DFT-PBEsol run on Cu (Fm-3m), solute W on the (100) surface, unreconstructed, with the step along [011], on the vicinal (9 -1 1) surface with terraces 11.4 Å wide, one W per 7.6 Å of step, with W in place of a top-layer Cu atom in the terrace's middle (remark: converged only to about 0.04 eV) finished: work-function shift Δφ with respect to the clean surface = 0.09 eV
DFT-PBEsol run on cubic Mo (Im-3m, no. 229), tin impurity atom on the (110) facet, (5 4 -1) vicinal slab, no reconstruction, steps ∥ [1-11], terraces 11.5 Å across, 1 Sn/8.1 Å of step, Sn-for-Mo substitution in the surface layer at mid-terrace (remark: converged only to about 0.04 eV) finished: work-function shift Δφ with respect to the clean surface = -0.03 eV
DFT-PBEsol run on hexagonal Ru (P6_3/mmc, no. 194), aluminum impurity atom on the (0001) facet, unreconstructed vicinal (01-19) surface with alternating A and B steps, mean terrace width 10.5 Å, Al adatom attached to the close-packed B step (triangular microfacet), one Al per 8.1 Å of step length (remark: converged only to about 0.04 eV) finished: work-function shift Δφ with respect to the clean surface = -0.03 eV
DFT-PBEsol run on Pd (Fm-3m), solute In on the (111) surface, unreconstructed, with the B step (close-packed, with a triangular microfacet), on the vicinal (332) surface with terraces 12.7 Å wide, one In per 8.2 Å of step, with In attached to the step as an adatom (remark: converged only to about 0.04 eV) finished: work-function shift Δφ with respect to the clean surface = -0.13 eV
DFT-PBEsol run on cubic Pt (Fm-3m, no. 225), atomic S adsorbate on the (111)-oriented surface, unreconstructed vicinal (557), A-type steps, 13.6 Å terraces, one S per 8.3 Å of step, S in an fcc site at the step, bound to 1 edge and 2 terrace Pt atoms (remark: converged only to about 0.04 eV) finished: work-function shift Δφ with respect to the clean surface = -0.13 eV
DFT-PBEsol run on cubic Ni (Fm-3m, no. 225), cadmium impurity atom on the (111) facet, 12.0 Å terraces separated by type-A steps on unreconstructed (557), with one Cd atom adsorbed in a threefold fcc terrace hollow for every 7.3 Å of step (remark: converged only to about 0.04 eV) finished: work-function shift Δφ with respect to the clean surface = -0.59 eV